DFT results

Crystal	Space group	System	Theory	Mean atomic volume [A^3/atom]
cubic ZnCu3O4	No. 218	-	r²SCAN+rVV10	10.0
tetragonal TiPtYTe5	No. 129	-	r²SCAN+rVV10	26.4
monoclinic Hf3Te	No. 12	non-spin-polarized	r²SCAN	27.3
triclinic CaC2As2	No. 2	-	r²SCAN	19.0
orthorhombic Hf2GeN4	No. 74	-	r²SCAN	12.2
rhombohedral RuCrNi2O6	No. 148	-	r²SCAN+U	10.1
monoclinic Al3Cu5F24	No. 10	-	r²SCAN+U	14.8
rhombohedral InRb7Ge8Te12	No. 146	-	r²SCAN+rVV10	36.5